Calculated properties

r2SCAN+rVV10 gives the reaction N-H* + BuCHCH2 → N-(BuCHCH2·H)* (BuCHCH2 = 1-hexene) on a-Si3N4 with 4.3 NH2/nm² and 4.3 NH/nm² (1.16 nm² supercell) (remark: its edge-sharing tetrahedra may be unusually reactive; one patch of a glass that a learned potential made; the slab has a lower form) a newly formed H-C bond length in the product of 1.09 Å and a newly formed C-N bond length in the product of 1.47 Å.